Computed values

| Crystal | Symmetry | System | Functional | Remark | Result |
|---|---|---|---|---|---|
| (2×1)-reconstructed Si(100) surface with each dimer atom capped by a single H | - | band of the Si-H stretch of SiH bonded to three Si (the lower in wavenumber of 2 such; 3 modes per cell) at the reacting site after the step Si-H* + Hf(MeCp)2Me(OMe) → Si-Hf(MeCp)2(OMe)* + CH4, cell covering 1.2 square nanometres | r2SCAN+rVV10 | the product may have lower forms | ν̃_harm of the band's lowest-wavenumber component 2134 cm⁻¹; highest harmonic frequency in the band 2143 cm⁻¹ |
| densified a-SiO2 | - | reaction Si-O + NH3 → Si-NH2 + H-O of one molecule with one Si-O bond, one scissile bond of 1.65 Å selected for a low-lying transition state, with 4 O around the target Si and 2 Si around the leaving O, whose other bond is at 123° to it | r2SCAN+rVV10 | barely checked against measurements; the glass is a bond-switching model; probably about 0.2 eV too low, to judge by coupled cluster on molecules | energy of the transition state with respect to the separated reactants (free molecule and glass) 0.24 eV; activation energy relative to the molecule's lowest-energy state next to the bond 0.87 eV |
| amorphous-phase GeSe2 | - | reaction Se-Se + H2S → Se-SH + H-Se of one molecule with one Se-Se bond, at a representative 2.35 Å bond whose attacked Se binds 1 Se and 1 Ge and whose leaving Se binds 1 Se and 1 Ge at 94° to the bond | PBE0-D3(BJ) on r2SCAN+rVV10 geometries | not checked against measurements; a learned potential made the glass | ΔE(free molecule + empty glass → pre-reaction complex) -0.46 eV |
| non-crystalline In–Ga–Zn oxide with [In]:[Ga]:[Zn] = 1:4:1 | - | O atom (bonded to 3 Ga; 3.87 Å from the defect) at interstitial H (charge -1; as a hydroxyl; nearest metals Ga at 2.3 Å, Ga at 2.5 Å, Ga at 2.5 Å, Ga at 2.6 Å and Ga at 2.7 Å) | HSE06 on r2SCAN geometries | such values missed their lab check; a learned potential made the glass; it may ionize in a larger cell; metals trap two of the electrons, and in HSE06 such forms are almost never as stable as charge +1 | NQCC C_Q for ¹⁷O 5.54 MHz |
| regular Si-O bond near the interface of HfO2/nitrided SiO2 on Si(001) | - | 1.4 Å into the amorphous SiO2 from interface 2, the first interface of SiO2 with HfO2, total charge 0, reaction: Si-O + H2 → Si-H + H-O | hybrid DFT (HSE06) | one path at one site in one model; an end point may not be fully relaxed; not checked against measurements | back-reaction barrier, E_b,rev 0.58 eV |
| dissociation of adsorbed TiF4 into TiF3* and F* on Al-terminated Al3Ti(110) bearing 5.7 C2H5 per nm² | - | 1.4 nm² of surface per periodic cell | harmonic transition-state theory on optB88-vdW//rev-vdW-DF2 | the same calculation in rev-vdW-DF2 missed its lab check on clean surfaces' barriers; the surface itself rearranges; the layer rearranges into a higher form than its reference, and a lower one may exist; an adsorbed state may be short-lived; the barrier may be too high, as the path starts above the reactants' lowest state; the saddle has no imaginary mode on a rigid slab; may be too fast, as any rise to the separated fragments isn't counted | log10 k_fwd (s⁻¹) at 200 °C 4.3; log10 k_fwd (s⁻¹) at 300 °C 5.7; log10 k_fwd (s⁻¹) at 400 °C 6.8 |
| grain-boundary diffusion of Pd along the (10-11)[1-210] symmetric tilt boundary of hcp Ru | - | - | DFT (r2SCAN) | this method missed its lab check | energy of substitutional Pd relative to the lowest-energy Pd configuration there 0.00 eV; energy of the Pd_Ru–V_Ru pair relative to the most stable Pd state there 1.66 eV |
| α-Al2O3 | R-3c | La on Al's site next to La on Al's site, charge -1, spin 1/2, about C1 symmetry, nucleus: La with 9 O at 2.17 to 3.02 Å, part of the defect, 3.29 Å from the atom with the most spin | DD-PBE0 on HSE06 geometries | - | spin density integrated over the atom's Voronoi cell 0.258 electrons |
| pristine NiSi(010) in the Pnma setting with b as the smallest lattice parameter | - | Ta atom (bonded to 4 N) of intact adsorbed Ta(NtBu)(NEt2)3, areal coverage of 0.44 per square nanometer | r2SCAN+rVV10 | the thin slab distorts; the surface is metastable, as it has a lower form | shortest Ta-N bond distance 1.77 Å; maximum Ta–N bond length 2.21 Å; z coordinate relative to the highest non-hydrogen atom of the slab without adsorbate 3.1 Å |
| (-111)-oriented monoclinic HfO2 with a hydroxylated surface holding 2.3 terminal OH, 2.3 bridged OH and 2.3 H2O per square nanometre | - | C atom (in C6H19HfN3; bonded to 3 H and N; C-N 1.47 Å; one of 2 alike) of reacted Hf(NMe2)4 (split into C6H19HfN3 (with H from the slab, on Hf and O) and C2H7N (with H from the slab, with no bond to the surface)), areal coverage of 0.76 per square nanometer | r2SCAN ΔSCF on r2SCAN+rVV10 geometries | its lab check passed, but had no case like this; other products may be lower | E_B(C 1s) (adsorbate-free surface E_vac = 0, calibrated to one experimental line) 291.28 eV |
| non-crystalline In–Ga–Zn oxide with [In]:[Ga]:[Zn] = 1:3:2 | - | In atom (bonded to 6 O at 2.17 to 2.32 Å), melt-quench model no. 6, without defects | DFT (r2SCAN) | such values missed their lab check, which had only other elements; a learned potential made the glass | quadrupole coupling constant C_Q of ¹¹⁵In -81 MHz; quadrupolar asymmetry parameter η_Q 0.39 |
| SiClN(CH3)2(ads) → N(CH3)2(ads) + SiCl(ads) on HfSi(210) (Si termination, cell axes b < c < a) | - | - | r2SCAN+rVV10//rev-vdW-DF2 | the same calculation in rev-vdW-DF2 missed its lab check | E_TS − E_IS, with the adsorbed reactant as initial state 1.13 eV |
| O* on Si-terminated tetragonal WSi2(112) pre-covered with 9.6 O nm⁻² | - | 1.24 nm² of surface per periodic cell | rev-vdW-DF2 | the surface itself rearranges; the layer rearranges into a lower form than its reference; the layer has a lower arrangement that the search missed; the search may have missed a lower arrangement of the layer; may include a further rebuilding of the surface | nearest surface Si distance from adsorbate O 1.73 Å; nearest surface W distance from adsorbate O 2.29 Å |
| HZO | Pc | nearest-neighbor N_O–Ga_Hf pair, polar orthorhombic phase, Hf and Zr in alternate (001) planes, charge +1, spin 1/2, on the O site with 2 Hf and 1 Zr at a mean 2.11 Å, about C1 symmetry, nucleus: Ga with 4 O at 1.86 to 2.15 Å and 1 N at 1.92 Å, part of the defect, 1.92 Å from the atom with the most spin | hybrid DFT (HSE06) | the isotropic part lacks core polarization | ⁶⁹Ga A-tensor eigenvalue of least magnitude -154 MHz; ⁶⁹Ga principal hyperfine coupling constant (second largest in magnitude) -161 MHz; largest-magnitude principal value of the ⁶⁹Ga hyperfine tensor -166 MHz |
| monoclinic zirconia | - | nearest-neighbor N_O–Ge_Zr pair, charge +3, on the O site with 3 Zr at 2.05 to 2.16 Å, atom: Zr with 6 O at 2.03 to 2.25 Å and 1 N at 2.50 Å, 2.3 Å from the defect | DFT (r2SCAN) | - | net Bader charge on Zr in the ground state 2.63 e; shift in the QTAIM atomic charge of Zr from its value in the defect-free crystal -0.04 e |
| 4H-silicon carbide | - | nearest-neighbor C_i–C_i pair, spin magnetic moments of 1 and 0 μB in charge states +1 and 0, respectively | HISS | such barriers missed their lab check, and real ones can be far lower | classical electron capture barrier at charge +1 from the configuration coordinate diagram 1.99 eV; Marcus barrier for electron capture in charge state +1 2.30 eV; Marcus barrier height for hole trapping at the defect with charge 0 0.04 eV |
| amorphous HfF4 model | - | ligand transfer F* + SOCl2 → Cl* + SOFCl, which hands Cl to a top Hf atom (originally bonded to 6 F), simulation cell with a 1.39 nm² cross-section parallel to the surface | ωB97M-V//r2SCAN+rVV10 | not checked against measurements; one site of one small amorphous model | adsorption energy of the reactant in the initial state, negative when bound -1.06 eV; energy of the separated products relative to the separated reactants 0.02 eV; reaction energy to the adsorbed products, referenced to the separated reactants, excluding desorption -0.42 eV; ΔE_des of the gaseous product 0.43 eV |
| beta-silicon nitride | - | Pd_Si center, charge 0, spin 1, about C1 symmetry, nucleus: Si with 4 N at 1.69 to 1.74 Å, 3.1 Å from the atom with the most spin | DD-PBE0 on HSE06 geometries | the ground state is unsure | spin density integrated over the atom's Voronoi cell 0.007 electrons |
| bare (100)-oriented copper surface | - | ordered monolayer of C6H6O (R-OH → RO* + ½ H2, R = phenyl) | BEEF-vdW on rev-vdW-DF2 geometries | not checked against measurements; a small difference, which magnifies errors | differential reaction energy per molecule from 3.94 to 4.51 molecules/nm² (negative = favorable) -0.5 eV; differential reaction energy per molecule from 4.51 to 5.26 molecules/nm² (negative = favorable) 0.6 eV |
| second intermediate in the aqueous cleavage of the Ge-O bond of GeF3-OSi(OH)3 (a cluster model of a silicate of Ge) by acid hydrolysis with H3O⁺ | - | 3 further explicit waters, etchant at 1 mol/L, associative path; at this point: adduct | ωB97M-V/SMD//B3LYP-D4 | - | Wiberg bond order between the central Ge and the leaving O 0.63; IAO atomic charge at the Ge centre 1.85 e; IAO charge on the leaving O -1.00 e |
| CoSi2(110) surface reaction SiH3N(C(CH3)(NCH(CH3)2))(CH(CH3)2) → iPr-amd + SiH3 (Co/Si termination, all species adsorbed) | - | iPr-amd: N,N'-diisopropylacetamidinate | RPBE//rev-vdW-DF2 | a lower, chelated state may have been missed; the path may rise further; it probably has a faster way to split; only an estimate, as no saddle converged; the reactant is unbound in this method, so this means little | E_TS − E_IS, with the adsorbed reactant as initial state 0.00 eV |
| amorphous Ga-Zn-O with Ga:Zn = 2:1 | - | O atom (bonded to 3 Ga; 3.32 Å from the defect) at an O vacancy (charge +2; the missing O was bonded to 2 Ga and 2 Zn; nearest metals Ga at 2.2 Å, Zn at 2.4 Å, Ga at 2.4 Å, Zn at 2.7 Å and Zn at 2.8 Å) | DFT (r2SCAN) | such values missed their lab check; a learned potential made the glass | NQCC C_Q for ¹⁷O 5.36 MHz; quadrupolar asymmetry parameter η_Q 0.42 |
| shorted metal-ferroelectric-metal structure of Pca2_1 Hf0.5Zr0.5O2(001) with O-terminated RuO2(100) as top and bottom electrodes | - | 8 cation planes thick, ordered alloy, rutile RuO2 strained to fit the film, abrupt single-domain model, polarization counted from cubic fluorite, with 1 O removed for each outermost cation at its top interface, polarized toward the top interface | r2SCAN+rVV10 | not checked against measurements | bulk value of the average out-of-plane cation–anion polar shift 0.29 Å |
| bare Ni(111) | - | ordered monolayer of the carboxylic acid C11H5F17O2 (R-COOH → RCOO* + ½ H2, R = 1H,1H,2H,2H-perfluorodecyl), 2.75 molecules per nm², 1 per cell | rev-vdW-DF2 | not checked against measurements; uncertain by about 0.2 μB | change in the ferromagnetic slab's spin magnetic moment on monolayer formation 0.1 μB per molecule |